{"formula": "Cu8In", "sg": "No. 139", "xc": "rev-vdW-DF2", "density of states within about 0.2 eV of the Fermi level [states/eV per atom]": 0.313}
{"formula": "NbSn2PtS8", "sg": "P2/m", "xc": "DFT (LDA)", "calculated band gap [eV]": 0.00}
{"formula": "B2Rh3Sc", "sg": "No. 191", "case": "V_Sc^{×}, 36-atom cell", "xc": "DFT-r2SCAN", "density of states within about 0.4 eV of the Fermi level [states/eV per atom]": 0.393}
{"formula": "Pb3O4", "sg": "Pbam", "case": "(100) surface, 6.8 Å film", "xc": "DFT-PBEsol", "ionization energy [eV]": 6.24}
{"formula": "C8Mo2Si3Ti3", "sg": "No. 156", "case": "Al_Si (site 1 of 3), 8.33% Al", "xc": "DFT-r2SCAN", "lattice constant a [Å]": 3.189, "lattice constant c [Å]": 21.90, "mean distance from the doped site to its 4 nearest neighbours [Å]": 2.024, "change in volume per atom [%]": 0.476}
{"formula": "MgVO2", "sg": "C2/m", "case": "Sr substituting for Mg, 1 in 8", "xc": "vdW-DF-C09", "net spin moment of the cell [μB]": 0.000, "largest spin moment on one atom [μB]": 2.256}
{"formula": "Co5Ru3", "sg": "No. 25", "xc": "DFT-r2SCAN", "energy of formation [eV/atom]": 0.13}
{"formula": "NiC4N2H8O4", "sg": "No. 12", "case": "2D sheet, 1 layer", "xc": "r²SCAN+rVV10", "net moment [μB/atom]": 0.11}
{"formula": "CaO4W", "sg": "No. 15", "case": "Ta_W, 1 in 4", "xc": "TASK", "net spin moment of the cell [μB]": 1, "largest spin moment on one atom [μB]": 0.155}
{"formula": "Al4Ni3Pt", "sg": "No. 139", "case": "V_Al^{×} (next to 6 Al, 6 Ni and 2 Pt), 32-atom cell, from the pure elements", "xc": "PET-MAD-S 1.6 (machine-learned potential)", "defect formation energy [eV]": 2.11}
{"formula": "O2Si", "sg": "No. 51", "case": "F_O (site 2 of 4), 1 in 24", "xc": "SevenNet-l3i5 (machine-learned potential)", "remark": "doubtful: the cell's symmetry or starting geometry may have kept it from a lower structure", "substitution energy [eV]": 1.86}
{"formula": "AsIn3Sb2", "sg": "No. 36", "case": "(010) surface, 9.3 Å film", "xc": "WC", "remark": "doubtful: it includes the strain energy of another functional's geometry", "surface energy [J/m2]": 0.41}
{"formula": "GeSi3", "sg": "No. 59", "case": "(001) surface, 10.9 Å film, hydrogen-capped", "xc": "DFT-r2SCAN", "ionization energy [eV]": 5.05}
{"formula": "Ru2CuO6", "sg": "P42/mnm", "xc": "DFT-PBEsol", "density of states within about 0.4 eV of the Fermi level [states/eV per atom]": 0.592, "shear modulus (Hill average) [GPa]": 78.35, "Young's modulus (Hill average) [GPa]": 210.7, "elastic constant C11 [GPa]": 254.5, "elastic constant C12 [GPa]": 207.6, "elastic constant C13 [GPa]": 181.9}
{"formula": "Ag2Se8Sn3", "sg": "No. 12", "case": "(110) surface, 13.0 Å film", "xc": "N12", "electron affinity [eV]": 4.47}
{"formula": "Ti4CuBi2", "sg": "I4/mcm", "case": "(101) surface, 6.5 Å film", "xc": "DFT-PBEsol", "surface energy [J/m2]": 1.57}
{"formula": "zircon-type ScVO4", "sg": "I41/amd", "case": "(110) surface, 7.2 Å film", "xc": "DFT-r2SCAN", "ionization energy [eV]": 8.00}
{"formula": "CdHgSeTe", "sg": "No. 160", "case": "V_Cd^{×}, 28-atom cell, from the pure elements", "xc": "PET-MAD-S 1.6 (machine-learned potential)", "defect formation energy [eV]": 2.51}
{"formula": "AgAu3La2Si4", "sg": "No. 115", "case": "Ag_Au^{×} (5-fold site), 30-atom cell, from the pure elements", "xc": "DFT-HSE06", "remark": "doubtful: it includes the strain energy of another functional's geometry", "defect formation energy [eV]": 0.98}
{"formula": "YAlC", "sg": "Cmcm", "case": "(110) surface, 16.2 Å film", "xc": "HISS", "density of states within about 0.2 eV of the Fermi level [states/eV per atom]": 0.279}
{"formula": "HfNTi", "sg": "No. 156", "case": "C_N, 1 in 9", "xc": "DFT-PBEsol", "density of states within about 0.4 eV of the Fermi level [states/eV per atom]": 0.773}
{"formula": "CoNi2Cu", "sg": "R-3m", "case": "(11-20) surface, 6.2 Å film", "xc": "r²SCAN+rVV10", "net moment [μB/atom]": 0.85}
{"formula": "Ag2O6PTa", "sg": "No. 12", "xc": "DFT-HSE06", "calculated band gap [eV]": 3.90}
{"formula": "N4Ti2VZr", "sg": "No. 22", "xc": "DFT-r2SCAN", "density of states within about 0.4 eV of the Fermi level [states/eV per atom]": 0.384, "largest spin moment on one atom [μB]": 1.848}